| formula | theory | calculated max. energy gap near E$_{F}$ [eV] | calculated gap between the highest occupied and lowest unoccupied levels [eV] |
|---|---|---|---|
| double perovskite NaCs$_{2}$SbCl$_{6}$ | AM05 | 2.998 | 2.998 |